With PBEsol, we obtain for ordered Na₀.₂₅Li₀.₇₅AlO₂ (C2) a mean bond length at the Li site for 4-fold coordination of 2.042 angstrom and a mean bond length at the Na site for 4-fold coordination of 2.210 angstrom.

With PBE, we obtain for ordered Na₀.₅Li₃.₅B₂O₅ (P1) a mean bond length at the Li site for 4-fold coordination of 2.041 angstrom.